Calculated properties

Formula; Space group; Case; Theory; Remark; Result
Sb-substituted GaN (P63mc, N-site dopant fraction 6.25%, dopant concentration 2.7×10²¹ cm⁻³); -; periodic dopants in charge state q = 0, undoped lattice parameters from r2SCAN, w/o SOC; TASK on r2SCAN geometries; not checked against measurements; number of free carriers per dopant in the host's bands 0.00
amorphous multicomponent oxide with In, Ga and Zn cations in a mole ratio of 1:3:6; -; "O atom (of a hydroxyl; neighbours Ga at 1.92 Å (which has 4 O), Zn at 1.98 Å (4 O); H at 0.980 Å; 0.98 Å from the defect) at interstitial H (charge -1; as a hydroxyl; nearest metals Zn at 2.4 Å, Ga at 2.4 Å, Ga at 2.6 Å, Ga at 2.8 Å and Zn at 3.1 Å)"; LAK ΔSCF on r2SCAN geometries; "a learned potential made the glass; metals trap two of the electrons, and in HSE06 such forms are almost never as stable as charge +1; without the cell's charged background, about 0.2 eV higher per unit of positive charge"; core-level O 1s binding-energy shift (relative to its element's mean in the defect-free film) 1.62 eV
aqueous oxidation of the Si-P bond of SiH2(OH)-PH2 (a cluster model of phosphorus-doped silicon) by H2SO5; -; 3 additional explicit water molecules, 1 M preassociated etchant, stepwise oxidation; r2SCAN-D4/SMD//B3LYP-D4; "this method missed its lab check; in ωB97M-V/SMD it lies below a neighboring minimum, so is no barrier from that side"; "Gibbs energy of the second transition state relative to the separated reactants (2 H transfers, 25 °C) -326.3 kJ/mol; Gibbs energy of the fourth transition state relative to the separated reactants (Si-P breaks, 25 °C) -329.3 kJ/mol"
cubic zinc-blende ZnO with Y substituted on 4.17% of the cation sites and 2.08% of the cation sites left vacant for charge compensation; -; zero pressure, one Zn₄₅Y₂O₄₈ SQS; DFT (LDA); not checked against measurements; energy relative to the wurtzite phase 17.3 meV per formula unit
dinickel silicide; #62; S interstitial (Sᵢ), another low-lying configuration, sulfur surrounded by 5 nickel and 2 silicon atoms, 1.54 Å from the nearest silicon position in the pristine host; DFT-r2SCAN; -; "Bader charge of S -1.08 e; Bader volume of S 13.3 Å³"
Hf₀.₅Zr₀.₅O₂ (polar orthorhombic, Pca2_1) co-doped with La on 3.12% and Gd on 3.12% of cation sites, with charge-compensating vacancies on 1.56% of the O sublattice; -; cell relaxed to zero stress, single Hf₁₅Zr₁₅LaGdO₆₃ SQS, all units switched together through Pbcm, oxygen penetrating the cation planes; DFT (LDA); not checked against measurements; "switching barrier 138.5 meV per formula unit; energy of the reversed state relative to the start, with the dopants left in place -2.8 meV per formula unit; spontaneous polarization (half the charge switched along c) 65.6 μC/cm²"
Si(100)-(2×1), with one H on each dimer atom; -; "band of the O-C stretch of CH3 bonded to O (mixed with the rock of CH3 bonded to O; one mode per cell) at the reacting site after the step Si-H* + Hf(MeCp)2Me(OMe) → Si-Hf(MeCp)2(OMe)* + CH4, 1.2 nm² cell"; DFT-PBEsol; the product may have lower forms; mean length of the stretching bonds 1.387 Å
adsorbed HCHO on Mo(110) with preadsorbed PF₃ at 3.6 per nm²; -; 1.12 nm² surface supercell; rev-vdW-DF2; -; "net Bader charge on the adsorbate -0.92 e; work function change on adsorption 0.03 eV; highest harmonic wavenumber of the adsorbate 2960 cm-1"